Simulation summary

Compound	Space group	System	Functional	Remark	Density of states within about 0.4 eV of the Fermi level [states/eV per atom]
MgY2Pd3Al4	P-4m2	neutral antisite Y on the Mg sublattice, periodic cell with 40 atoms	DFT-PBEsol	-	0.582
A15 Nb3Te	-	-	hybrid DFT (HSE06)	-	0.435
Nb3Si2	P4/mbm	-	r2SCAN+SOC	-	0.539
Rh3Cu4	I4/mmm	-	DFT (LDA)	-	1.002
Sc4STe5	P-1	As substituting for Te (site 1 of 3), 1 in 15	hybrid DFT (HSE06)	-	0.195
NbW2SnS8	P3m1	neutral missing S atom (site 4 of 8), periodic cell with 36 atoms	r2SCAN+rVV10	-	0.145
TaSe2	P-6m2	Re substituting for Ta (site 3 of 3), 1 in 12	BEEF-vdW	-	0.618
Ni6Zn2C	Fm-3m	Al substituting for Zn, 1 in 8	DFT-PBEsol	-	0.378
HfZrTi2As2	I4mm	neutral Hf vacancy, 30-atom cell	hybrid DFT (HSE06)	-	0.502
Mg4RhAg	P4/mmm	Zn substituting for Ag, 1 in 4	hybrid DFT (HSE06)	doubtful	0.235
Sc5Ni2Bi	I4/mcm	neutral missing Ni atom, periodic cell with 32 atoms	DFT (r2SCAN)	-	0.993
Sc6IrSb2	P31m	-	DFT (LDA)	-	1.144
Sc2AuAg3	P4mm	W substituting for Sc (next to 9 Ag and 1 Au), 1 in 8	r2SCAN+SOC	-	0.363
V5Pd	C2/m	Cr incorporated on the vanadium sublattice (site 2 of 3), 1 out of 20	DFT-PBEsol	-	1.020
Cr3Si	Pm-3n	Sb substituting for Cr, 1 in 24	hybrid DFT (HSE06)	-	0.472
La2Au4Al3Si	P-4m2	neutral Si-on-Au antisite (site 1 of 3), 30-atom cell	DFT-PBEsol	-	0.438